Computed values

## TiO2:Lu,F (rutile, 1 Lu_Ti + 1 F_O in 8 f.u.), lowest-energy ordering found, stress-free Imm2 structure, ideal rutile setting with a ≤ b
r²SCAN+rVV10 results
remark: this method missed its lab check; undoped rutile TiO2 comes out much too soft
soft-mode frequency along a: 164 cm-1
soft-mode frequency along b: 164 cm-1
soft-mode frequency along c: 124 cm-1
soft-mode share of the ionic permittivity along a: 0.15
soft-mode share of the ionic permittivity along b: 0.15
soft-mode share of the ionic permittivity along c: 0.11

## gas-phase reaction SiCl3(CH2CH2CH3) + cyclo[NHSiH2NHSiH2] → SiCl2(CH2CH2CH3)(cyclo[NSiH2NHSiH2]) + HCl, second reactant: a molecular model of a silazane ring of two Si; surface modeled: silicon nitride
transition-state theory with Eckart tunneling on PW6B95-D3(BJ)//ωB97X-D3(BJ) results
remark: not checked against measurements; a structure keeps a stray imaginary mode; part of the path wasn't followed, so the barrier may be higher
log10 of the rate constant in cm³ molecule⁻¹ s⁻¹ (100 °C, high-pressure limit): -22.7
log10 of the rate constant in cm³ molecule⁻¹ s⁻¹ (200 °C, high-pressure limit): -21.3
log10 of the rate constant in cm³ molecule⁻¹ s⁻¹ (300 °C, high-pressure limit): -20.4
log10 of the rate constant in cm³ molecule⁻¹ s⁻¹ (400 °C, high-pressure limit): -19.7

## 4H-SiC (P63mc), Co on Si's site, on the hexagonal site of Si, net spin 0 μB at charge +1 and 1 μB at charge 0
DD-r²SCAN results
mass-weighted displacement ΔQ between the charge states (+1/0): 0.88 amu^½ Å
largest displacement of an atom between the charge states (+1/0): 0.11 Å

## initially bare Si0.5Ge0.5(100), with buckled dimers (p(2×2)), after adsorbing 4.9 F per nm², periodic surface cell, 1.23 nm² in area
r²SCAN+rVV10 results
remark: a rebuilt layer, which a real surface needn't reach; one random arrangement of the alloy
mean Bader charge (added F bonded to 1 Si): -0.87 e
mean F-Si bond length (added F bonded to 1 Si): 1.593 Å

## alpha-Al2O3 (R-3c), vacancy of O next to interstitial H, charge +1, atom: Al with 5 O at 1.84 to 1.95 Å and 1 H at 1.91 Å, 1.9 Å from the defect
PBEsol ΔSCF on r²SCAN geometries results
remark: such values missed their lab check, which had only other elements; the H fills the vacancy
core-level Al 2p binding-energy shift (relative to the perfect crystal): 0.50 eV

## amorphous SiO2 with 4.1 OH/nm², reaction O-H* + SiH3(NSi2H6) → O-SiH2(NSi2H6)* + H2 (first ligand exchange), slab model with a 1.45 nm² lateral cell
r²SCAN+rVV10 results
remark: one patch of a glass that a learned potential made
length of the new Si-O bond in the product: 1.66 Å
length of the new H-O bond in the product: 0.97 Å

## intermetallic NbAl3 (1 0 3) (I4/mmm, tetragonal), outer planes as cut: Al/Nb/Al/Al at depths of 0.0/0.6/1.2/1.7 Å, axes: 3.8 × 3.8 × 8.6 Å
rev-vdW-DF2 results
remark: not checked against measurements
surface energy (at mid-range chemical potentials): 2.71 J/m²
surface energy (Al-poor limit): 2.64 J/m²
surface energy (Al-rich limit): 2.78 J/m²

## gaseous MoO2Cl2(py)⁺, doublet, rearranged, cation of: dichlorodioxo(pyridine)molybdenum
ωB97X-D3(BJ) results
zero-point energy: 2.791 eV

## a-Si3N4 slab terminated by NH2 (4.3 nm⁻²) and NH (4.3 nm⁻²), WCl5 adsorbed on a full inhibitor layer of acetic acid (bound by AcOH + NH2* → C2H3O2* + NH3; 4.3 per nm²), 1.16 nm² of surface per supercell
transition-state theory on rev-vdW-DF2//r²SCAN+rVV10 results
remark: not checked against measurements; one patch of a glass that a learned potential made; the slab has a lower form; with estimated vibrations
Arrhenius activation energy of molecular desorption (400 °C): 0.82 eV
log10 of the rate constant of molecular desorption in s⁻¹ (250 °C): 9.6
log10 of the rate constant of molecular desorption in s⁻¹ (400 °C): 11.4
log10 of the rate constant of molecular desorption in s⁻¹ (550 °C): 12.5

## Zr + In system (two neutral atoms in free space), state: lowest found, energy reference: free atoms
scalar-relativistic CCSD(T) results
remark: not checked against measurements
interaction energy (1.5 Å apart): 32.15 eV
interaction energy (1.6 Å apart): 22.00 eV
interaction energy (2 Å apart): 3.962 eV
interaction energy (2.2 Å apart): 1.291 eV
interaction energy (2.4 Å apart): -0.274 eV

## gaseous [BH2(OtBu)]2
PBE0-D3(BJ) results
dipole moment: 0.06 D
HOMO energy: -6.90 eV
calculated HOMO-LUMO gap: 6.75 eV
zero-point energy: 789.9 kJ/mol
standard entropy at 298 K: 486 J/(mol K)
harmonic wavenumber of the strongest infrared band: 1175 cm-1

## a free-standing (11-20) film of 5 cation layers cut from wurtzite (P63mc) GaN, bare
HSE06 on r²SCAN+rVV10 geometries results
remark: this method missed its lab check; the k-mesh can miss a band edge
ionisation energy (from the bulk band edge, mean of both faces): 6.59 eV

## bare (110) face of tungsten, reaction Ru(tmm)(CO)3 → C7H5O3Ru* + H* (by C-H scission; Ru(tmm)(CO)3 = tricarbonyl(trimethylenemethane)ruthenium) at a full inhibitor layer of acetic acid (bound by AcOH → C2H3O2* + ½ H2; 7.4 per nm²), 1.48 nm² supercell, gas pressure 10 Pa
transition-state theory on r²SCAN+rVV10 results
remark: not checked against measurements; from a constrained structure, not a true saddle; the inhibitors move aside, over an unknown barrier; with estimated vibrations
log10 of the prefactor of the reaction from the adsorbed state in s⁻¹ (250 °C): 10.3
log10 of the rate constant of the reaction from the adsorbed state in s⁻¹ (250 °C): -36.4

## Cu(acac)2* + O* → Cu(CH3C(O)CHC(CH2)O)(acac)* + OH* on Cu(111), acac: acetylacetonate
harmonic transition-state theory on optB88-vdW//rev-vdW-DF2 results
remark: the same calculation in rev-vdW-DF2 missed its lab check on barriers; the barrier may be too low, as DFT didn't follow the whole path
log10 of the backward rate constant in s⁻¹ (300 °C, per site at unit coverages): 6.7

## aqueous conversion of [VOF(OH)(H2O)3]⁺ (distorted octahedral, singlet) to [VOF(OH)(H2O)2]⁺ (trigonal bipyramidal, singlet), atom balance closed with H2O(liq)
ωB97M-V/SMD//B3LYP-D4 with no outer waters results
remark: not checked against measurements
standard Gibbs energy change at 25 °C: 10.9 kJ/mol

## cobalt silicide (CoSi2) (Fm-3m, cubic), free-standing 0.61 nm thick (111) film, 6 atomic layers, Si termination top and bottom, bulk-truncated d_12(Si–Co) = 0.77 Å, ordered N adatoms (8.2 nm⁻²) on the top face only, 300 K, I ∥ [1-21]
PBEsol on rescaled r²SCAN geometries results
remark: not checked against measurements
ballistic conductance per width (Fermi level shifted by -0.2 eV): 6.48 G₀/nm
ballistic conductance per width (Fermi level shifted by -0.1 eV): 5.83 G₀/nm
ballistic conductance per width (Fermi level shifted by +0.1 eV): 4.65 G₀/nm
ballistic conductance per width (Fermi level shifted by +0.2 eV): 3.97 G₀/nm

## polar orthorhombic HfO2 (space group 29) with a cation-site Ti fraction of 6.25%, (001)-oriented film at -3% epitaxial strain, biaxial, one Hf30Ti2O64 special quasirandom structure, uniform switching through the t-phase
r²SCAN results
remark: the same calculation in r2SCAN+rVV10 missed its lab check; the tetragonal structure is no minimum here, so the path may pass by others; real films switch at far lower fields
intrinsic coercive field from the path's steepest slope (forward): 21.4 MV/cm
intrinsic coercive field from the path's steepest slope (backward): 21.5 MV/cm

## the gas-phase dissociative ionization e⁻ + SnI3 → SnI2 + I⁺ + 2 e⁻
B2GP-PLYP-D3(BJ)//ωB97X-D3(BJ) results
remark: not checked against measurements
thermochemical threshold energy at 0 K: 11.30 eV

## diamond-cubic Ge, lattice vacancy (VGe), net spin moment: 1 μB for charge -1, 2 μB for charge -2, metastable defect configuration for charge -1
DD-r²SCAN results
remark: the spin is unsure; depends on the cell's size; such values missed their lab check
emission width at 0 K (electron capture at charge -1): 0.04 eV

## amorphous oxide with a metal composition of In:Ga:Zn = 5:1:3, O atom (bonded to 3 In and 1 Zn; 3.32 Å from the defect) at an O vacancy (charge +2; the missing O was bonded to 3 In; nearest metals In at 2.1 Å, In at 2.4 Å, In at 2.5 Å, Ga at 3.1 Å and Zn at 3.5 Å)
r²SCAN results
remark: such values missed their lab check; a learned potential made the glass; the sign means little, as η is near 1
quadrupole coupling C_Q of ¹⁷O: -1.28 MHz
field-gradient asymmetry η: 0.90

## gaseous BCl2(dmae), name: dichloro(2-dimethylaminoethoxy)borane
ωB97M-V without VV10//ωB97X-D3(BJ) results
remark: not checked against measurements
mean static electronic polarizability: 14.8 Å³

## the reaction NH3* → NH2* + H* on Ru(0001) precovered with 1.3 dmbd per nm², 1.59 nm² cell, dmbd: 2,3-dimethylbutadiene
harmonic transition-state theory on r²SCAN+rVV10//rev-vdW-DF2 results
remark: the same calculation in rev-vdW-DF2 missed its lab check on clean surfaces' barriers; any barrier to entering the layer is left out
log10 of the reaction probability per collision from the gas (300 °C, if the layer doesn't block it): -2.7

## elementary step CH3N(C)CH* + * → CH3NC* + CH* on Ni(111)
harmonic transition-state theory on RPBE//rev-vdW-DF2 results
log10 of the forward rate constant in s⁻¹ (200 °C): 8.8
log10 of the forward rate constant in s⁻¹ (300 °C): 9.5
log10 of the forward rate constant in s⁻¹ (400 °C): 10.1
log10 of the backward rate constant in s⁻¹ (300 °C, per site at unit coverages): -1.7

## O atom elimination from SeO2Cl upon gas-phase electron capture to leave the SeOCl⁻ anion
ωB97M-V//ωB97X-D3(BJ) results
remark: not checked against measurements; a ground state's spin is unsure
thermochemical threshold energy at 0 K: 0.16 eV

## atomic carbon occupying a subsurface interstice of nickel/silicon-terminated NiSi(111), axes b < a < c, 1.3 C atoms/nm², most stable site 2.15 to 4.3 Å deep
rev-vdW-DF2 results
remark: this method missed its lab check on pure metals
absorption energy (C taken from gaseous CH4 minus 2 H2, negative if exothermic): 3.26 eV
energy relative to C on the surface: 1.29 eV

## ZB GaAs, platinum substitutional on gallium (PtGa), N↑ − N↓ equivalent to 1 μB at q = 0 and 0 μB at q = -1
HISS results
remark: the spin is unsure; a lower electronic state was found; from an extrapolated curve; such barriers missed their lab check, and real ones can be far lower
classical capture barrier from the configuration-coordinate curves (hole capture at charge -1): 0.41 eV

## amorphous HfO2 with 6.7 OH/nm², reaction SiMe2(nBu)(NMe2) → SiMe2(nBu)* + NMe2* (SiMe2(nBu)(NMe2) = butyl(dimethylamino)dimethylsilane), 1.19 nm² supercell, gas pressure 10 Pa
transition-state theory on HSE06-D3(BJ)//r²SCAN+rVV10 results
remark: r2SCAN+rVV10 missed its lab check on sticking probabilities; a lower path may exist; crowded by its periodic images; one patch of a glass that a learned potential made; with estimated vibrations
log10 of the rate constant of the reaction from the adsorbed state in s⁻¹ (250 °C): -5.4

## gaseous GaMe2(NEtMe)⁻, doublet, anion of: (ethylmethylamido)dimethylgallium
ωB97X-D3(BJ) results
remark: the ion is at best metastable
Ga-C distance (center to ligand): 2.028 Å
Ga-N distance: 1.937 Å
C-Ga-C angle: 113 degrees
C-Ga-N angle: 108 degrees

## Y-substituted Al0.67Sc0.33N in the layered hexagonal phase, kept flat, with Y at 8.33% cation-site occupancy, film constrained in plane to the (0001) net of the wurtzite phase, equibiaxial strain +1%, alloy modeled by one Al28Sc16Y4N48 SQS
r²SCAN+rVV10 results
mean Bader charge of Al: 2.51 e
mean Bader charge of Sc: 1.86 e
mean Bader charge of Y: 1.93 e
mean Bader charge of N: -2.24 e

## WCl5 + CH3 → WCl4 + CH3Cl (abstraction, gas phase)
ωB97X-D3(BJ) results
activation entropy at 298 K and 1 bar (from separated reactants, triplet path): -113.9 J/(mol K)
zero-point contribution to the activation enthalpy (from separated reactants, triplet path): 8.1 kJ/mol

## breaking of the silicon–silicon bond in Si(SiH3)(OH)2-SiH3 (a molecular model of silicon) by HF together with HCl in water, reactants plus 3 explicit H2O, preformed etchant complex conc. 1 M, associative mechanism
PBE0-D3(BJ)/SMD//B3LYP-D4 results
remark: this method missed its lab check
Gibbs energy barrier at 25 °C (largest rise from the reactants or any minimum reached first): 92.0 kJ/mol
log10 of the Eyring rate per bond in s⁻¹ (25 °C, 1 mol/L of preassociated etchant): -3.3

## sublimation of Ta4Cl16F4, molecular solid, I-4, 1 f.u. per primitive cell
rev-vdW-DF2 results
remark: this method missed its lab check on differences between like compounds; probably too high, as the crystal has no thermal expansion or disorder
sublimation entropy at 298 K and 1 bar: 242 J/(mol K)